1. GeTi₃O₈ (C2): PET-OMat-S (machine-learned potential) volume per atom 24.0 A^3/atom
2. Sn2AsBr (Pmn21): LDA (remark: doubtful: the gap is so narrow that the bands may be inverted) harmonic average of the effective mass of holes over crystal directions 0.272 m0
3. Y₃Ge₆N₁₁ (P4bm), under biaxial strain of +1% in the (001) plane: PET-OMAD-S+D3(BJ) (machine-learned potential) volume per atom 13.0 A^3/atom
4. Ti₈C₅ (R-3m): AM05 (remark: doubtful: it includes the strain energy of another functional's geometry) formation energy -0.82 eV/atom
5. SnSiC2 (P3m1), +1.5% uniaxial strain along [1-100]: PBEsol volume per atom 13.2 A^3/atom
6. TiAlPbLaO₆ (F-43m): r²SCAN lattice parameter a 7.721 angstrom, volumetric mass density 7.460 g cm⁻³, average nearest-neighbor distance 2.076 angstrom
7. Hf₂CaBaO₆ (P4/mmm): SCAN (remark: doubtful: it includes the strain energy of another functional's geometry) formation energy -3.66 eV/atom
8. GaB₄As₅ (Cm): r²SCAN effective mass of electrons 0.29 m0
9. Pb₅Se₃Te₂ (C2/m), under biaxial strain of +1% in the (001) plane: PBEsol lattice parameter a 14.78 angstrom, b-axis lattice constant 4.457 angstrom, lattice parameter c 10.69 angstrom, volumetric mass density 8.267 g cm⁻³, average nearest-neighbor distance 3.089 angstrom, shortest Se–neighbor distance in the first coordination shell 3.041 angstrom
10. WNbS₄ (P-6m2), under biaxial strain of -1.6% in the (0001) plane: rev-vdW-DF2 volume per atom 18.1 A^3/atom
11. GeBi₂Te₄, 2D sheet, under an in-plane biaxial strain of -1%: MACE-MPA-0 (machine-learned potential) lowest zone-centre optic mode frequency (negative when imaginary) 25.51 1/cm
12. ScAlN2 (Pmmn): PBEsol lattice parameter a 3.004 angstrom, b-axis lattice constant 4.361 angstrom, lattice parameter c 5.994 angstrom, volumetric mass density 4.227 g cm⁻³, average nearest-neighbor distance 2.074 angstrom